With LDA (VWN), we obtain for a tetragonal Mo2GeSi3(110) slab (P4mm, #99) (9.1 Å slab) a density of states N(E) averaged over approximately E_F ± 0.2 eV of 0.482 states/eV per atom.

With r²SCAN, we obtain for an orthorhombic CdZn4S3Te2(010) slab (Imm2, #44) (8.1 Å slab) a calculated VBM–CBM gap of 1.38 eV.

Calculations on tetragonal barium aluminum germanide (BaAl2Ge2) (I4/mmm, #139) with HSE (remark: doubtful: it includes the strain energy of another functional's geometry) yield a ΔH_f of -0.44 eV/atom.

Calculations on orthorhombic HgZn4S4Se (Imm2, #44) with GGA-PBEsol (remark: without LO-TO splitting) yield an ω_max(Γ) of 315 cm^-1.

With MACE-MPA-0 (machine-learned potential), we obtain for tetragonal magnesium cadmium oxide (MgCd4O5) (I4/mmm, #139) an atomic volume of 12.9 Å3/atom.

Calculations on substitutional F on the N site (FN) in cubic Zr3N4 (1 of 16 replaced) with GGA-PBEsol yield a calculated largest energy gap near the Fermi level of 0.895 eV and a calculated energy gap between occupied and unoccupied states of 0.000 eV. In the lab, undoped Zr3N4 (cubic Th3P4 type, I-43d) shows a band gap of 1.6 eV (direct; spectroscopy combined with theory, soft X-ray spectroscopy).

Calculations on a hexagonal Pd-Cu-Ga compound PdCu3Ga3(0001) slab (P63/m, #176) (10.4 Å slab) with OFR2 yield a work function φ of 4.62 eV.

Calculations on cubic V4GaSe8 with rMS-RPBEl yield a density of states N(E) averaged over approximately E_F ± 0.4 eV of 0.229 states/eV per atom, an electron spin polarization in an energy window around E_F of -37.69 % and a max. atomic spin moment m_s of 1.362 μB.